{"compound": "tetragonal Zr5RhZn4", "space_group": "P4/mmm", "method": "r2SCAN+SOC", "remark": "doubtful: it includes the strain energy of another functional's geometry", "formation energy per atom [eV atom⁻¹]": -0.4}
{"compound": "hexagonal perovskite Ba5Nb4O15", "method": "GGA-PBEsol", "formation energy per atom [eV atom⁻¹]": -3.1}